Calculated properties

compound, symmetry, theory, atomic volume [Å3/atom]
monoclinic Ba₃ZnNb₃₂O₅₆, Pm, r²SCAN, 13
orthorhombic AcSCl, Pbca, r²SCAN+rVV10, 31
orthorhombic NdYSeS₂, Pnma, HSE06+D3, 22
cubic Sc₉Co₃Ga₄, Pm3̄m, r²SCAN, 18